formula & space group & case & method & remark & result \\
\hline
cubic Sc3ZnO & Pm-3m & neutral zinc vacancy (V_Zn), 40-atom cell & DFT-LDA & - & electronic DOS in a window of about ±0.4 eV centered on the Fermi energy 0.648 states/eV per atom \\
cubic ScVF6 & Fm-3m & neutral fluorine vacancy (Vac_F), 32-atom cell & DFT (r2SCAN) & doubtful: the run may have ended in a false, metastable or unconverged electronic or spin state & electronic DOS in a window of about ±0.4 eV centered on the Fermi energy 0.239 states/eV per atom; spin polarisation of the electronic states near the Fermi level 100 % \\
Nb6Mo5Co & Immm & (001) surface, 20.2 Å film & hybrid DFT (HSE06) & - & electronic DOS in a window of about ±0.2 eV centered on the Fermi energy 0.569 states/eV per atom \\
tetragonal La2Ni2O5 & P4_2/m & (110) facet, 9.3 Å film & HISS+SOC & - & computed minimum vertical band gap 2.778 eV \\
tetragonal Ni5Cu2Ga & I4/mmm & neutral gallium vacancy (V_Ga), 32-atom cell & N12 & - & electronic DOS in a window of about ±0.4 eV centered on the Fermi energy 1.095 states/eV per atom; spin polarisation of the electronic states near the Fermi level -26.98 %; net spin magnetisation per cell 5.374 Bohr magnetons; maximum spin magnetic moment on a single atom 0.376 Bohr magnetons \\
hexagonal PtAuAg2 & P-6m2 & (11-20) facet, 5.6 Å film & MS-PBEl & doubtful: it includes the strain energy of another functional's geometry & surface energy γ 1.25 J/m2 \\
orthorhombic YScInN3 & Pmmn & (010) facet, 4.7 Å film & HISS & - & E_vac − E_VBM 4.54 eV \\
tetragonal CuHf2Bi3 & P-4m2 & germanium replacing bismuth (Ge_Bi) (8-fold site), 1 in 12 & DFT-LDA & - & electronic DOS in a window of about ±0.4 eV centered on the Fermi energy 0.611 states/eV per atom \\